Q: What does Stillinger-Weber (force field) give for CdHg2S2SeTeZn (space group Pm)?
A: The aggregate shear-wave velocity V_S is 1.949 km s⁻¹ and the elastic Debye temperature θ_D is 218.4 K.

Task: estimate the r2SCAN result for AgF6Te (space group Fm-3m) (under biaxial strain of +0.8% in the (111) plane) (remark: without LO-TO splitting).
Answer: highest phonon wavenumber at q = 0 (without LO–TO splitting) 460 cm-1